Calculated properties

orthorhombic KCaBr3 (#63) by r2SCAN+rVV10 -> modulus of the calcium nuclear quadrupole coupling e²Qq/h 0.631 MHz, frequency of the uppermost Ca NQR line 0.132 MHz
C9H5CrNO4 (P21/c) by r2SCAN+rVV10 -> modulus of the chromium nuclear quadrupole coupling e²Qq/h 14.7 MHz, frequency of the uppermost Cr NQR line 7.93 MHz